Calculated properties

DFT-PBEsol run on zinc-blende AlAs (F-43m), vacancy on Al's site, charge -3 (remark: a lower structure may have been missed; this charge state may not be the stable one) finished: radial distance r from the vacancy site to each of the 4 nearest As atoms = 2.19 angstrom